MACE-MPA-0 (machine-learned potential) run on orthorhombic CaPdPtGe2 (calcium palladium platinum germanide) (Cmme), indium at the germanium position (5-fold site), site fraction 1/12 finished: ΔE_sub = 0.33 eV
HSE06 run on orthorhombic Sc3AlN4 (scandium aluminum nitride) (Pmmm), titanium at the scandium position (site 2 of 2), site fraction 1/12 finished: calculated maximum gap around the Fermi energy = 1.068 eV, calculated energy gap between occupied and unoccupied states = 0.000 eV
PBEsol run on rhombohedral LuBi3O6 (lutetium bismuth oxide) (R-3), cadmium at the lutetium position (site 1 of 2), site fraction 1/4 finished: net spin magnetic moment per cell = 0.971 μB, maximum atom-resolved spin moment = 0.046 μB
r2SCAN+SOC run on rhombohedral HfSnS2 (hafnium tin sulfide) (R-3m), (11-20) surface, 13.9-Å-thick slab (remark: doubtful: it includes the strain energy of another functional's geometry) finished: E_surf = 0.69 J/m^2
LDA run on hexagonal Zr2Br3Cl3 (P-62m), neutral zirconium on the bromine site, 24-atom supercell, referenced to the pure elements finished: defect formation enthalpy ΔH_f = 5.01 eV
PBEsol run on tetragonal CaLaSe2 (calcium lanthanum selenide) (I41/amd) finished: electronic DOS in a window of about ±0.4 eV centered on the Fermi energy = 0.390 states/eV per atom
HSE12 run on HfPtPd2 (Cmcm), neutral Pt-on-Hf antisite, 32-atom cell finished: electronic DOS in a window of about ±0.4 eV centered on the Fermi energy = 0.249 states/eV per atom
PBEsol run on monoclinic Pb2Ti3O8 (lead titanium oxide) (C2/m), (110) surface, 16.0-Å-thick slab finished: VBM depth below vacuum = 5.21 eV
r2SCAN run on orthorhombic AgPd7Al intermetallic (Imm2) finished: ΔE_f = -0.30 eV atom⁻¹
LDA run on monoclinic TiCsO6I (C2) finished: m_e* = 0.75 mₑ
BEEF-vdW run on tetragonal Cu2AgSbSe4 (I-42m), tin at the antimony position, site fraction 1/4 finished: electronic DOS in a window of about ±0.4 eV centered on the Fermi energy = 0.365 states/eV per atom
r2SCAN run on TiTaRuAl5 (P4/mmm), neutral Ru vacancy, 32-atom cell finished: electronic DOS in a window of about ±0.4 eV centered on the Fermi energy = 0.558 states/eV per atom
LDA run on monoclinic Ga3In3Se4Te2 (Cm) (remark: doubtful: it includes the strain energy of another functional's geometry) finished: ΔE_f = -0.42 eV atom⁻¹
rev-vdW-DF2 run on orthorhombic ZrSnTe4 (zirconium tin telluride) (Cmc21) finished: V/N = 31.7 Å3/atom
HSE06 run on tetragonal Fe2Y3B2N3 (I4/mmm), neutral iron monovacancy, 50-site supercell finished: electronic DOS in a window of about ±0.4 eV centered on the Fermi energy = 0.160 states/eV per atom, spin polarisation of the electronic states near the Fermi level = 5.35 %, net spin magnetic moment per cell = 18.09 μB, maximum atom-resolved spin moment = 2.692 μB
r2SCAN run on hexagonal ScAg3Al2 intermetallic (P63/mmc), neutral aluminum on the scandium site, 36-site supercell finished: electronic DOS in a window of about ±0.4 eV centered on the Fermi energy = 0.404 states/eV per atom
SevenNet-0 (machine-learned potential) run on trigonal ZrHf3S7Se (P3m1), tin at the hafnium position (site 2 of 3), site fraction 1/12 (remark: doubtful: it includes the strain energy of another functional's geometry) finished: ΔE_sub = 3.26 eV
PBEsol run on orthorhombic ScHfZr2Ti4 intermetallic (Amm2) finished: electronic DOS in a window of about ±0.4 eV centered on the Fermi energy = 1.168 states/eV per atom, mixing enthalpy with respect to Amm2 ScHfZr6 and Amm2 ScHfTi6 = 14.25 meV atom⁻¹
AM05 run on trigonal Zr6CoAs2 (zirconium cobalt arsenide) (P31m), neutral arsenic monovacancy, 27-site supercell finished: electronic DOS in a window of about ±0.4 eV centered on the Fermi energy = 1.000 states/eV per atom
LDA (VWN) run on trigonal Ge2Bi2S5 (P-3m1) finished: calculated band gap = 0.49 eV
HSE06 run on (010)-oriented monoclinic HgAg2SiSe3Te surface (Cm), 4.2-Å-thick slab finished: E_surf = 0.24 J/m^2
GAM run on rhombohedral AgNiPd3Sn intermetallic (R3m) finished: V/N = 17.1 Å3/atom
HISS run on tetragonal Pu2Ni2Sn intermetallic (P4/mbm), (100) surface, 7.0-Å-thick slab (remark: not the ground state) finished: electronic DOS in a window of about ±0.2 eV centered on the Fermi energy = 0.367 states/eV per atom, spin polarisation of the electronic states near the Fermi level = 43.29 %, maximum atom-resolved spin moment = 4.857 μB
r2SCAN run on tetragonal SrMg2AuGa intermetallic (I4mm), neutral magnesium on the gallium site, 25-site supercell finished: electronic DOS in a window of about ±0.4 eV centered on the Fermi energy = 0.520 states/eV per atom